| Formula | System | Method | Calculated widest gap near the Fermi level [eV] | Calculated gap between filled and empty levels [eV] |
|---|---|---|---|---|
| M'-LuTaO4 | In-on-Lu substitution (In_Lu), 1 in 4 | DD-r2SCANH | 6.277 | 6.277 |